compound & space group & case & theory & calculated band gap [eV] & observed \\
\hline
Cu7MnAs4 & P-42m & at 1 GPa & PBE & 0.00 & - \\
ordered Al0.5Ga0.5N & P3m1 & -2% (11-20) biaxial strain & HSE06@PBE & 4.40 & - \\
CdMnS2 & C2/m & +1% (001) biaxial strain & PBE & 0.66 & unstrained Mn0.5Cd0.5S (alloy): optical gap = 2.24 eV (powder, direct-gap plot, (αhν)^2, diffuse reflectance Tauc plot) \\
KTaO3 & Pm-3m & under 4 GPa & PBEsol & 2.18 & KTaO3 (perovskite, Pm-3m) at ambient pressure: band gap = 3.5 eV \\